r²SCAN run on half-Heusler FeTiSb finished: crystallographic density Dx = 6.94 g cm⁻³, E_hull (compound itself excluded from the hull) = 22 meV per atom, crystal binding energy relative to isolated atoms = 4.32 eV atom⁻¹, electronic density of states at the Fermi level N(EF) = 0.40 per eV per atom
r2SCAN+rVV10 run on cubic PtNd3Cl3 in I4_132 finished: crystallographic density Dx = 6.11 g cm⁻³, E_hull (compound itself excluded from the hull) = -9 meV per atom, electronic density of states at the Fermi level N(EF) = 0.48 per eV per atom